Sr2NiO3Cl (space group P4/nmm), (100) surface plane, thickness t = 5.7 Å by DFT-HSE06 => calculated band gap 0.00 eV
RbCrSe2 (space group R3m) by DFT-HSE06 => calculated band gap 1.64 eV
In2Ga2S3Se3 (space group C2), (100) surface plane, thickness t = 4.8 Å by DFT-PBEsol => calculated band gap 0.69 eV
Sn2GeSi (space group P2_1/m), (001) surface plane, 20.9 Å slab, dangling bonds saturated with H by optB86b-vdW => calculated band gap 0.19 eV